Calculated properties

crystal & symmetry & system & method & result \\
\hline
InPrPt$_{4}$ & F$\bar{4}$3m, no. 216 & under biaxial strain of +0.5% in the (001) plane & DFT-PBEsol & density 15.79 g/cm³; mean distance to the nearest neighbour 2.819 Å; shortest distance from Pr to its first shell of neighbours 3.130 Å; longest distance from Pr to its first shell of neighbours 3.283 Å; strain normal to the (001) plane -0.564 % \\
HfTi3O8 & Cmmm & +1.5% uniaxial strain along [010] & DFT-PBE & volume 11.3 Å³/atom \\